DFT results

[ωB97M(2) with measured sublimation enthalpies] reaction Rh(MeCp)(chd)(g) + 9/4 (CH3)3CNH2(g) → Rh(s) + 75/8 C2H4(g) + 9/4 HCN(g), chd: 1,3-cyclohexadiene (remark: the same calculation in ωB97M-V missed its lab check): reaction enthalpy at 298 K = 9.61 eV
[CCSD(T) with measured sublimation enthalpies] reaction RuH2(PF3)4(g) + 1/2 O2(g) → Ru(s) + 4 PF3(g) + H2O(g): reaction enthalpy at 298 K = -0.24 eV
[ωB97M(2) with measured sublimation enthalpies] the reaction Mo(PF3)6(g) + 18 HCHO(g) → Mo(s) + 18 CO(g) + 6 PH3(g) + 18 HF(g) (remark: the same calculation in ωB97M-V missed its lab check): reaction enthalpy at 298 K = 11.45 eV
[ωB97M-V with measured sublimation enthalpies] reaction 1/2 [IrCl3]2(g) + 1/2 SiH4(g) → Ir(s) + 1/2 SiHCl3(g) + 3/2 HCl(g) (remark: this method missed its lab check): reaction enthalpy at 298 K = -3.72 eV